DFT results

Calculations on a (10$\bar{1}$1)-oriented surface of AlB2-type ScB$_2$ in P6/mmm with r2SCAN (remark: on (10−11), next to B and Sc) yield a r2SCAN dissociative adsorption energy of H$_2$ (adjacent fragments) of -0.98 eV. With r2SCAN, we obtain for the (11-21) surface of ZrOsGe in P-62m (remark: on the OsGe side of (11−21), next to Ge, Os and Zr) a r2SCAN dissociative adsorption energy of H$_2$ (adjacent fragments) of -1.23 eV. With r2SCAN, we obtain for the (10-14) surface of K2(N3)Br in R-3m (remark: on (10−14), next to N) a r2SCAN dissociative adsorption energy of H$_2$ (adjacent fragments) of 0.03 eV. With r2SCAN, we obtain for a (10$\bar{1}$0)-oriented surface of ThFeCo$_4$ in P$\bar{6}$m2 (remark: on the ThCo side of (10−10), next to Co and Th) a r2SCAN dissociative adsorption energy of H$_2$ (adjacent fragments) of -1.98 eV. With r2SCAN, we obtain for a (110)-oriented surface of Li$_2$ZnGeTe$_4$ in I$\bar{4}$ (remark: on (110), next to Te and Zn) a r2SCAN dissociative adsorption energy of H$_2$ (adjacent fragments) of 0.00 eV. Calculations on a (041)-oriented surface of Sc$_4$O in Cmce with r2SCAN (remark: on (041), next to Sc) yield a r2SCAN dissociative adsorption energy of H$_2$ (adjacent fragments) of -2.47 eV. Calculations on a (11$\bar{2}$0)-oriented surface of TiVO$_3$ in R3c with r2SCAN (remark: on (11−20), next to O, Ti and V) yield a r2SCAN dissociative adsorption energy of H$_2$ (adjacent fragments) of -0.51 eV. Calculations on the (011) surface of LiSr2Ga7 in C222 with r2SCAN (remark: on (011), next to Ga, Li and Sr) yield a r2SCAN dissociative adsorption energy of H$_2$ (adjacent fragments) of -0.80 eV. Calculations on the (0001) surface of HfMoNi6 in P-6m2 with r2SCAN (remark: on the MoNi3 side of (0001), next to Mo and Ni) yield a r2SCAN dissociative adsorption energy of H$_2$ (adjacent fragments) of -1.22 eV. Calculations on the (001) surface of Mg4Zr3 in I4/mmm with r2SCAN (remark: on the first side of (001), next to Mg and Zr) yield a r2SCAN dissociative adsorption energy of H$_2$ (adjacent fragments) of -0.45 eV. With r2SCAN, we obtain for a (001)-oriented surface of Mn$_7$ZnN$_2$ in P4/mmm (remark: on the MnZn side of (001), next to Mn and Zn) a r2SCAN dissociative adsorption energy of H$_2$ (adjacent fragments) of 0.01 eV. With r2SCAN, we obtain for a (100)-oriented surface of MgZr$_3$ in Pm$\bar{3}$m (remark: on the Zr side of (100), next to Zr) a r2SCAN dissociative adsorption energy of H$_2$ (adjacent fragments) of -1.99 eV. With r2SCAN, we obtain for the (110) surface of LiCuIn4 in I4/mcm (remark: on the second side of (110), next to Cu and In) a r2SCAN dissociative adsorption energy of H$_2$ (adjacent fragments) of 0.04 eV. Calculations on the (10-10) surface of CaMg3Ag2 in P6/mmm with r2SCAN (remark: on the CaMg side of (10−10), next to Ca and Mg) yield a r2SCAN dissociative adsorption energy of H$_2$ (adjacent fragments) of -1.08 eV. Calculations on the (110) surface of WBe12 in I4/mmm with r2SCAN (remark: on (110), next to Be) yield a r2SCAN dissociative adsorption energy of H$_2$ (adjacent fragments) of -1.78 eV. Calculations on a (10$\bar{1}$0)-oriented surface of Dy$_3$Hg$_5$Tl in P6$_3$/mcm with r2SCAN (remark: on the DyHg2 side of (10−10), next to Dy and Hg) yield a r2SCAN dissociative adsorption energy of H$_2$ (adjacent fragments) of -0.51 eV. Calculations on the (10-14) surface of LaNi3Ge2 in P63/mmc with r2SCAN (remark: on (10−14), next to La and Ni) yield a r2SCAN dissociative adsorption energy of H$_2$ (adjacent fragments) of -0.71 eV. With r2SCAN, we obtain for a (12$\bar{3}$1)-oriented surface of Ce$_2$Co$_{12}$P$_7$ in P$\bar{6}$ (remark: on the CoP2 side of (12−31), next to Co) a r2SCAN dissociative adsorption energy of H$_2$ (adjacent fragments) of -0.43 eV. With r2SCAN, we obtain for a (01$\bar{1}$5)-oriented surface of Fe$_4$Ni in R$\bar{3}$m (remark: on (01−15), next to Fe and Ni) a r2SCAN dissociative adsorption energy of H$_2$ (adjacent fragments) of -1.13 eV. Calculations on the (112) surface of Ca2AuGa7 in P4mm with r2SCAN (remark: on the Ga side of (112), next to Ca and Ga) yield a r2SCAN dissociative adsorption energy of H$_2$ (adjacent fragments) of -0.07 eV. Calculations on a (30$\bar{1}$)-oriented surface of Be$_2$Si$_2$As$_3$P in C2 with r2SCAN (remark: on (30−1), next to As and Si) yield a r2SCAN dissociative adsorption energy of H$_2$ (adjacent fragments) of -1.41 eV. Calculations on a (130)-oriented surface of Ti$_4$BN$_2$ in Cmcm with r2SCAN (remark: on (130), next to B and Ti) yield a r2SCAN dissociative adsorption energy of H$_2$ (adjacent fragments) of -2.43 eV. Calculations on a (10$\bar{1}$0)-oriented surface of YRh$_3$ in P6$_3$/mmc with r2SCAN (remark: on (10−10), next to Rh and Y) yield a r2SCAN dissociative adsorption energy of H$_2$ (adjacent fragments) of -1.46 eV. With r2SCAN, we obtain for a (100)-oriented surface of AgCuHgSnTe$_4$ in I$\bar{4}$ (remark: on (100), next to Te) a r2SCAN dissociative adsorption energy of H$_2$ (adjacent fragments) of -0.01 eV.